Within r²SCAN, an added Y atom in a-SiN:H (H content 20 at.%) (defect charge +2, energetically preferred site of each cell, arithmetic mean over cells) (remark: this method missed its lab check; the glass is a bond-switching model; charge or spin leaves the guest in some cells) is found to have a shortest interatomic distance from Y of 2.30 Å.
Y replacing Ru at the 1/3⟨11-20⟩(0001) edge dislocation in hexagonal Ru [P63/mmc] (1/3⟨11-20⟩(0001) slip system, line direction ξ = ⟨1-100⟩, 1 defect per 9.3 Å of line length) was studied in PBEsol, where its distance between Y and its closest neighboring atom in the bulk equals 2.73 Å and its Lowdin charge of Y, bulk equals -0.29 e.